{"formula": "(010)-oriented Y₆SbTe₃S₂ surface", "sg": "C2/m, monoclinic", "case": "6.2 Å film", "xc": "r2SCAN+rVV10", "density of states within about 0.2 eV of the Fermi level [states/eV per atom]": 0.630}
{"formula": "chalcopyrite MgSiP₂", "sg": "I4̄2d, tetragonal", "case": "strontium incorporated on the magnesium sublattice (SrMg), 1 in 10", "xc": "MACE-MPA-0+D3(BJ) (machine-learned potential)", "substitution energy [eV]": 0.0}
{"formula": "Y₄Zn₃Al", "sg": "Pmmm, orthorhombic", "xc": "LDA", "density of states within about 0.4 eV of the Fermi level [states/eV per atom]": 0.822}
{"formula": "Ba₃HfTi₂O₉", "sg": "P3̄m1, trigonal", "case": "gallium incorporated on the titanium sublattice (GaTi), 1 in 6", "xc": "r2SCAN", "lattice constant a [Å]": 5.735, "lattice constant c [Å]": 7.032, "mean distance from the doped site to its 6 nearest neighbours [Å]": 2.035, "change in volume per atom [%]": 0.289}
{"formula": "La₂Pd₆Al", "sg": "P3̄m1, trigonal", "xc": "PBEsol", "bulk modulus [GPa]": 123}
{"formula": "ordered Mg₀.₂₅Cd₀.₂₅Zn₀.₅Te₀.₂₅Se₀.₇₅", "sg": "Pm, monoclinic", "xc": "r2SCAN", "calculated band gap [eV]": 0.8}
{"formula": "Zr5Se4", "sg": "I4/m", "case": "(001) surface, 5.4 Å film", "xc": "r2SCAN", "surface energy [J/m²]": 1.2}
{"formula": "CrClBr₂", "sg": "C2/m, monoclinic", "xc": "rev-vdW-DF2", "formation energy [eV per atom]": -1.1}
{"formula": "La₂AgGa₂", "sg": "C2/m, monoclinic", "case": "neutral gallium-on-silver antisite defect (GaAg), 30-atom cell", "xc": "HSE06", "density of states within about 0.4 eV of the Fermi level [states/eV per atom]": 0.571}
{"formula": "(100)-oriented RuRh₄Pt₄ surface", "sg": "I4/mmm, tetragonal", "case": "4.1 Å film", "xc": "HSE06", "work function [eV]": 4.5}
{"formula": "(001)-oriented Tl₂ReCl₂Br₄ surface", "sg": "C2/m, monoclinic", "case": "5.9 Å film", "xc": "HSE06", "remark": "not the ground state", "ionization potential [eV]": 6.8}
{"formula": "(100)-oriented Sc₂Co₂Zn surface", "sg": "Immm, orthorhombic", "case": "7.9 Å film", "xc": "HSE06", "remark": "doubtful: it includes the strain energy of another functional's geometry", "surface energy [J/m²]": 1.7}
{"formula": "IrSn4", "sg": "Ccce", "case": "(010) surface, 23.0 Å film", "xc": "optB86b-vdW", "remark": "doubtful", "density of states within about 0.2 eV of the Fermi level [states/eV per atom]": 0.352}
{"formula": "(101̄0)-oriented WRh₅ surface", "sg": "P6̄2m, hexagonal", "case": "16.3 Å film", "xc": "r2SCAN+D3(BJ)-ATM+SOC", "work function [eV]": 4.4}
{"formula": "(110)-oriented LiCaCoH₆ surface", "sg": "F4̄3m, cubic", "case": "9.4 Å film", "xc": "LAK", "electron affinity [eV]": 2.5}
{"formula": "BaPbTi₂O₆", "sg": "Amm2, orthorhombic", "xc": "HSE06", "calculated widest gap near the Fermi level [eV]": 2.982, "calculated gap between filled and empty levels [eV]": 2.982}